Computed values

- amorphous SiO2 film surface with an areal OH density of 4.1/nm², reaction O-H* + MoO2Br2 → O-MoO2Br* + HBr at a full inhibitor layer of acetic acid (bound by AcOH + OH* → C2H3O2* + H2O; 3.4 per nm²), less one molecule per cell,, 1.45 nm² cell, gas at 10 Pa: transition-state theory on HSE06-D3(BJ)//r2SCAN+rVV10 (remark: not checked against measurements; one patch of a glass that a learned potential made; the slab has a lower form; with estimated vibrations) log10 of the net turnover frequency in s⁻¹ at 250 °C, neglecting competing reactions -0.6, log10 of the net turnover frequency in s⁻¹ at 400 °C, neglecting competing reactions -0.6, log10 of the net turnover frequency in s⁻¹ at 550 °C, neglecting competing reactions -0.6